Task: estimate the HSE06 ΔSCF on r2SCAN+rVV10 geometries result for an N atom (bonded to N and O) of intact adsorbed N2O on a-HfO2 with F coverage of 6.7 nm⁻² (adsorbate coverage of 0.84 per nm²) (remark: its lab check passed, but had no case like this; one small patch, and a learned potential made the glass; the surface is metastable, as it has a lower form; less sure, as electrons probably drifted into a level that the hole pulls down).
Answer: binding energy E_b of the nitrogen 1s level with respect to the vacuum level of the surface without adsorbates (calibrated to one measured line) 412.36 eV